Crystal; Space group; Case; Method; Cr–Si distance (7th nearest Si among the neighbors of Cr and of its original site) [angstrom]; Longitudinal spring constant between chromium and its 7th nearest silicon atom among the neighbors of its relaxed and initial positions [eV/Å²]
3C-CSi; F-43m; Cr replacing C (CrC), charge +1, 3 unpaired electrons, Cr relaxed off the site, like an interstitial beside a vacancy; DFT (PBEsol); 3.32; -2.5